ZnSe(110)/AlAs(110) interface
functional: r2SCAN+rVV10 with HSE06 band edges
ΔE_v (film relative to the substrate): -0.535 eV
ΔE_c (film relative to the substrate): -0.173 eV
measured: the interface of AlAs with ZnSe: valence band offset = 0.2 eV (in size, (001) face, Se-rich interface)

SnO₂(100)/CaO(100) interface
functional: r2SCAN+rVV10 with HSE06 band edges
ΔE_v (film relative to the substrate): -2.55 eV
ΔE_c (film relative to the substrate): -5.01 eV

CaSb₂O₆(112̄0)/SrGeTeO₆(0001) interface
functional: r2SCAN+rVV10 with HSE06 band edges
ΔE_v (film relative to the substrate): -3.22 eV
ΔE_c (film relative to the substrate): -3.66 eV

Fm-3m RbCl(100) on Cmc21 Ag2GeS3(110)
functional: r2SCAN+rVV10 with HSE06 band edges
ΔE_v (film relative to the substrate): -2.70 eV
ΔE_c (film relative to the substrate): 1.97 eV

Rb₂HgO₂(001)/monoclinic ZrO₂(111) interface
functional: r2SCAN+rVV10 with HSE06 band edges
ΔE_v (film relative to the substrate): 3.84 eV
ΔE_c (film relative to the substrate): 2.03 eV

P3221 SiO2(10-10) on P42/nmc HfO2(100)
functional: r2SCAN+rVV10 with HSE06 band edges
ΔE_v (film relative to the substrate): -0.278 eV
ΔE_c (film relative to the substrate): 1.28 eV

tetragonal GeO₂(101)/AlInN₂(010) [wurtzite (10-10)] interface, lattice match 3
functional: r2SCAN+rVV10 with HSE06 band edges
ΔE_v (film relative to the substrate): -1.25 eV
ΔE_c (film relative to the substrate): -0.0135 eV

InGaP₂(100) [zincblende (110)]/WSe₂(0001) interface, lattice match 2
functional: r2SCAN+rVV10 with HSE06 band edges
ΔE_v (film relative to the substrate): -0.179 eV
ΔE_c (film relative to the substrate): 0.186 eV